DFT results

Within HSE06, the complex formed by a La-for-Zr substitution and an interstitial H atom in zircon-type ZrSiO4 (ground-state configuration in each charge state) (remark: not checked against measurements) is found to have a formation energy change ΔE_form of the defect in charge state 0 for a -1.5% hydrostatic change in cell volume of 405 meV, a formation energy change ΔE_form of the defect in charge state 0 for a +1.5% hydrostatic change in cell volume of -397 meV, a formation enthalpy change of the defect in charge state 0 with -2% equibiaxial strain in the (001) plane of 801 meV, a formation enthalpy change of the defect in charge state 0 with +2% equibiaxial strain in the (001) plane of -709 meV, a formation energy at -1% strain under [100] uniaxial stress relative to the unstrained crystal, charge state 0, energetically most favourable orientation of 150 meV and a formation energy at +1% strain under [100] uniaxial stress relative to the unstrained crystal, charge state 0, energetically most favourable orientation of -214 meV.

Ti on Si's site next to interstitial F in 4H-SiC [P63mc] (in its lowest form at each charge) was studied in HSE06 (remark: not checked against measurements), where its hydrostatic strain-induced shift in formation energy for charge state q = +1 at ΔV/V = -1.5%, with EF at the valence band maximum equals 330 meV, its hydrostatic strain-induced shift in formation energy for charge state q = +1 at ΔV/V = +1.5%, with EF at the valence band maximum equals -319 meV, its change in defect formation energy at -2% biaxial strain in the (001) plane for charge state +1, with the Fermi level at the VBM equals 676 meV, its change in defect formation energy at +2% biaxial strain in the (001) plane for charge state +1, with the Fermi level at the VBM equals -473 meV, its formation enthalpy change of the defect in charge state +1 with uniaxial loading along [100] to -1% strain, preferred orientation, Fermi energy at the valence-band edge equals 177 meV and its formation enthalpy change of the defect in charge state +1 with uniaxial loading along [100] to +1% strain, preferred orientation, Fermi energy at the valence-band edge equals -82 meV.

Within HSE06, Ta on In's site in zinc-blende InP [F-43m] (in its lowest form at each charge) is found to have a hydrostatic strain-induced shift in formation energy for charge state q = +1 at ΔV/V = -1.5%, with EF at the valence band maximum of -19 meV, a hydrostatic strain-induced shift in formation energy for charge state q = +1 at ΔV/V = +1.5%, with EF at the valence band maximum of 19 meV, a ΔEf at -2% biaxial strain in the (001) plane, lowest-energy defect orientation, q = +1, EF = E_VBM of 10 meV, a ΔEf at +2% biaxial strain in the (001) plane, lowest-energy defect orientation, q = +1, EF = E_VBM of 119 meV, a formation enthalpy change of the defect in charge state +1 with uniaxial loading along [110] to -1% strain, preferred orientation, Fermi energy at the valence-band edge of 36 meV and a formation enthalpy change of the defect in charge state +1 with uniaxial loading along [110] to +1% strain, preferred orientation, Fermi energy at the valence-band edge of 32 meV.

Within HSE06, the complex formed by an Al-for-Si substitution and an interstitial Li atom in quartz (SiO2) [P3_221, No. 154] (ground-state configuration in each charge state) (remark: not checked against measurements) is found to have a formation energy change ΔE_form of the defect in charge state 0 for a -1.5% hydrostatic change in cell volume of 49 meV, a formation energy change ΔE_form of the defect in charge state 0 for a +1.5% hydrostatic change in cell volume of -47 meV, a formation enthalpy change of the defect in charge state 0 with -2% equibiaxial strain in the (001) plane of 151 meV, a formation enthalpy change of the defect in charge state 0 with +2% equibiaxial strain in the (001) plane of -143 meV, a formation energy at -1% strain under [100] uniaxial stress relative to the unstrained crystal, charge state 0, energetically most favourable orientation of 16 meV and a formation energy at +1% strain under [100] uniaxial stress relative to the unstrained crystal, charge state 0, energetically most favourable orientation of -45 meV.